Mg4SnO5 (R-3m, no. 166)
functional: DFT-PBE
heat of formation: -2.23 eV atom⁻¹

Ga4PSb3 (Pmm2, no. 25)
functional: DFT-PBEsol
heat of formation: -0.16 eV atom⁻¹

HgCd3S2Se2 (P3m1, no. 156)
functional: SevenNet-0 (machine-learned potential)
heat of formation: -0.51 eV atom⁻¹

RuIr2Si6 (P-3m1, no. 164)
functional: DFT (LDA)
remark: doubtful: it includes the strain energy of another functional's geometry
heat of formation: -0.47 eV atom⁻¹

Na2Mn3TaO8 (R-3m, no. 166)
functional: WC
remark: not the ground state; doubtful: it includes the strain energy of another functional's geometry
heat of formation: -2.04 eV atom⁻¹

MgZn3Se4 (P3m1, no. 156)
functional: SevenNet-l3i5 (machine-learned potential)
heat of formation: -0.84 eV atom⁻¹

GaAlO3 (Pm-3m)
functional: DFT (LDA)
remark: doubtful: it includes the strain energy of another functional's geometry
heat of formation: -1.85 eV atom⁻¹

Sr2HgGa2O6 (R-3m, no. 166)
functional: PBE+D3
remark: doubtful: it includes the strain energy of another functional's geometry
heat of formation: -1.70 eV atom⁻¹

AuIn (R-3m, no. 166)
functional: PET-OMAD-S (machine-learned potential)
remark: doubtful: it relaxed to a cell whose proportions differ from the given one's by over 8%
heat of formation: -0.13 eV atom⁻¹
measured: AuIn (phase not stated): formation enthalpy -10.8 kcal/mol (298.15 K)

InAl3P2As2 (Fmm2, no. 42)
functional: PET-OMat-S (machine-learned potential)
heat of formation: -0.46 eV atom⁻¹

SrSc2TiO6 (R32, no. 155)
functional: DFT-PBEsol
heat of formation: -3.16 eV atom⁻¹

Ga4AsN3 (Cm)
functional: DFT-r2SCAN
heat of formation: -0.31 eV atom⁻¹

Bi2TiAlO6 (R3)
functional: RPBE
remark: doubtful: it includes the strain energy of another functional's geometry
heat of formation: -1.82 eV atom⁻¹

HfWS8 (P422, no. 89)
functional: RPBE
heat of formation: -0.36 eV atom⁻¹

GeTe (P6_3/mmc, no. 194)
functional: rev-vdW-DF2
heat of formation: -0.04 eV atom⁻¹
measured: GeTe (R3m): formation enthalpy -7.8 kcal/mol (298 K)

InGaSe2 (P3m1, no. 156)
functional: PET-MAD-S 1.6 (machine-learned potential)
remark: doubtful: it includes the strain energy of another functional's geometry
heat of formation: -0.66 eV atom⁻¹

Al4PSb3 (Cmmm, no. 65)
functional: DFT (LDA)
heat of formation: 0.14 eV atom⁻¹

TaMo2Si6 (C222, no. 21)
functional: PET-OMat-S (machine-learned potential)
heat of formation: -0.45 eV atom⁻¹

MgCd2Zn3O6 (C222)
functional: DFT-PBE
heat of formation: -1.47 eV atom⁻¹

B8N7P (Fmm2, no. 42)
functional: DFT-PBEsol
remark: doubtful: it includes the strain energy of another functional's geometry
heat of formation: -0.89 eV atom⁻¹

Sr2HfSnO6 (Fm-3m, no. 225)
functional: DFT-PBE
heat of formation: -2.80 eV atom⁻¹

Hg3PO4Br (P2_13, no. 198)
functional: SevenNet-0+D3(BJ) (machine-learned potential)
heat of formation: -1.19 eV atom⁻¹

Sn2GeSiO8 (I-4, no. 82)
functional: SevenNet-l3i5+D3(BJ) (machine-learned potential)
heat of formation: -1.87 eV atom⁻¹

Ni2PBr (P-6m2)
functional: SevenNet-0 (machine-learned potential)
heat of formation: -0.24 eV atom⁻¹

ScRuB (P-62m)
functional: DFT-PBEsol
heat of formation: -0.54 eV atom⁻¹

Au5Cl4Br (I4/mmm, no. 139)
functional: DFT-r2SCAN
remark: doubtful: it relaxed to a cell whose proportions differ from the given one's by over 8%
heat of formation: 0.04 eV atom⁻¹

GeSiO4 (I4_1md, no. 109)
functional: vdW-DF2
remark: doubtful: it includes the strain energy of another functional's geometry
heat of formation: -1.95 eV atom⁻¹

TaGeC2 (P63mc)
functional: DFT-PBEsol
heat of formation: 0.39 eV atom⁻¹

MnGeO4 (Cmmm, no. 65)
functional: DFT-PBEsol
remark: not the ground state; doubtful: it includes the strain energy of another functional's geometry
heat of formation: -1.76 eV atom⁻¹

Cd5S4Se (R3m, no. 160)
functional: PET-OMat-S (machine-learned potential)
heat of formation: -0.64 eV atom⁻¹

TiVCu3Pb3 (P4mm, no. 99)
functional: DFT-PBEsol
heat of formation: 0.28 eV atom⁻¹

TaSiC2 (P3m1)
functional: DFT-PBEsol
heat of formation: 0.01 eV atom⁻¹